Calculated properties

ScTaO2 (space group R3m) by PBEsol => resistivity times mean free path, ρλ (in the basal plane) 16.98 10⁻¹⁶ Ω m², resistivity times mean free path, ρλ (along c) 60.06 10⁻¹⁶ Ω m²
tetragonal Ni<sub>2</sub>NbSi<sub>2</sub> (space group I4/mmm) by PBEsol => resistivity times mean free path, ρλ (in the basal plane) 16.18 10⁻¹⁶ Ω m², resistivity times mean free path, ρλ (along c) 11.04 10⁻¹⁶ Ω m², Poisson's ratio (Hill average) 0.317, longitudinal speed of sound in a polycrystal 6.824 km/s, transverse speed of sound in a polycrystal 3.532 km/s, elastic Debye temperature 505.0 K
rhombohedral AuMo<sub>2</sub>C (space group R-3m), at the lattice parameters of Nb<sub>2</sub>AuC by PBEsol => resistivity times mean free path, ρλ (in the basal plane) 10.68 10⁻¹⁶ Ω m², resistivity times mean free path, ρλ (along c) 8.907 10⁻¹⁶ Ω m²
SrNiZnGe2 (space group I4mm) by PBEsol => resistivity times mean free path, ρλ (in the basal plane) 10.77 10⁻¹⁶ Ω m², resistivity times mean free path, ρλ (along c) 18.11 10⁻¹⁶ Ω m², Poisson's ratio (Hill average) 0.312, longitudinal speed of sound in a polycrystal 4.335 km/s, transverse speed of sound in a polycrystal 2.264 km/s, elastic Debye temperature 285.1 K
rhombohedral NiBa<sub>2</sub>Ge (space group R3m), at the lattice parameters of Ba<sub>2</sub>PdGe by PBEsol => resistivity times mean free path, ρλ (in the basal plane) 41.27 10⁻¹⁶ Ω m², resistivity times mean free path, ρλ (along c) 167.3 10⁻¹⁶ Ω m²
trigonal Ti<sub>2</sub>NbC<sub>2</sub>N (space group P3m1) by PBEsol => resistivity times mean free path, ρλ (in the basal plane) 9.559 10⁻¹⁶ Ω m², resistivity times mean free path, ρλ (along c) 11.94 10⁻¹⁶ Ω m², Poisson's ratio (Hill average) 0.220, longitudinal speed of sound in a polycrystal 9.434 km/s, transverse speed of sound in a polycrystal 5.652 km/s, elastic Debye temperature 860.8 K
TiNbP2 (space group R3m) by r2SCAN => resistivity times mean free path, ρλ (in the basal plane) 14.25 10⁻¹⁶ Ω m², resistivity times mean free path, ρλ (along c) 10.75 10⁻¹⁶ Ω m²
face-centered tetragonal In by PBEsol+D3(BJ) => resistivity times mean free path, ρλ (in the basal plane) 6.913 10⁻¹⁶ Ω m², resistivity times mean free path, ρλ (along c) 6.365 10⁻¹⁶ Ω m²
tetragonal HfY<sub>2</sub>Mg<sub>3</sub> (space group P4/mmm) by PBEsol => resistivity times mean free path, ρλ (in the basal plane) 21.52 10⁻¹⁶ Ω m², resistivity times mean free path, ρλ (along c) 17.91 10⁻¹⁶ Ω m², Poisson's ratio (Hill average) 0.300
tetragonal Pd<sub>2</sub>YMg (space group P4/mmm) by r2SCAN => resistivity times mean free path, ρλ (in the basal plane) 13.73 10⁻¹⁶ Ω m², resistivity times mean free path, ρλ (along c) 10.48 10⁻¹⁶ Ω m²
tetragonal TiZrIn<sub>2</sub> (space group P4mm) by r2SCAN => resistivity times mean free path, ρλ (in the basal plane) 12.01 10⁻¹⁶ Ω m², resistivity times mean free path, ρλ (along c) 19.12 10⁻¹⁶ Ω m²
Nb2MoCu (space group P4/mmm) by r2SCAN => resistivity times mean free path, ρλ (in the basal plane) 9.275 10⁻¹⁶ Ω m², resistivity times mean free path, ρλ (along c) 7.261 10⁻¹⁶ Ω m²